{"compound": "ordered MgS0.5Te0.5", "space_group": "P-4m2", "method": "r2SCAN", "ΔE relative to the I-42d configuration [meV per atom]": 24.99}